DFT results

With r2SCAN+rVV10, we obtain for the P21/c Ca3WO6(10-1)/P-4m2 AlGaAs2(100) [zincblende (110)] interface a work of separation of 1.82 J/m², a shortest distance across of 1.76 Å and an interface dipole of -1.56 eV. With r2SCAN, we obtain for N in the Cu matrix (T = 800 K) a free energy of segregation to grain boundaries of -0.580 eV, a segregation energy at the deepest site of -0.872 eV and a volume added per dissolved atom of 9.88 Å³.